r2SCAN run on Ce5Ru19P12 (space group P-62m, hexagonal) finished: P 3p PDOS per atom integrated over occupied states = 3.3, occupied P 3p band center relative to the Fermi level = -5.01 eV
r2SCAN run on Pd5HgSe (space group P4/mmm, tetragonal) finished: Pd 4d PDOS per atom integrated over occupied states = 9.4, occupied Pd 4d band center relative to the Fermi level = -2.58 eV, Hg 5d PDOS per atom integrated over occupied states = 9.9, occupied Hg 5d band center relative to the Fermi level = -7.25 eV, Se 4p PDOS per atom integrated over occupied states = 4.2, occupied Se 4p band center relative to the Fermi level = -5.70 eV
r2SCAN run on BaCaLa2In4 (space group R-3m, rhombohedral) finished: In 5s PDOS per atom integrated over occupied states = 1.4, occupied In 5s band center relative to the Fermi level = -5.26 eV, In 5p PDOS per atom integrated over occupied states = 2.3, occupied In 5p band center relative to the Fermi level = -1.37 eV
r²SCAN+rVV10 run on CrMoTe4 (space group P1, triclinic) finished: Cr 3d PDOS per atom integrated over occupied states = 5.0, occupied Cr 3d band center relative to the Fermi level = -2.08 eV, Mo 4d PDOS per atom integrated over occupied states = 5.3, occupied Mo 4d band center relative to the Fermi level = -2.45 eV, Te 5s PDOS per atom integrated over occupied states = 1.8, occupied Te 5s band center relative to the Fermi level = -11.28 eV